Simulation summary

Calculations on (CH3)2NNH2(ads) → CH3N(CH2)NH2(ads) + H(ads) on Me-amd-precovered (2.5 nm⁻²) Ir(111) (1.61 nm² cell, Me-amd: N,N'-dimethylacetamidinate) with rev-vdW-DF2 yield a r(C···H) of the scissile bond in the transition structure of 1.53 angstrom, a modulus of the imaginary harmonic frequency of the transition structure on a rigid slab of 725 cm⁻¹, a q_Bader(ads) at the TS of 0.24 e and a zero-point energy correction to the forward activation energy of -0.13 eV.